First-principles data

At the BLYP level, LaYRh2 in Pm shows a volume of 24.0 Å³ per atom.
At the PBEsol level, PbZn4Te3Se2 in C2/m shows a volume of 22.7 Å³ per atom.
At the GFN1-xTB (tight binding) level, B2PAs in P-4m2 (at 12 GPa) shows a volume of 11.7 Å³ per atom.
According to MACE-MPA-0 (machine-learned potential), RuAl2 in Fddd has a volume of 13.8 Å³ per atom.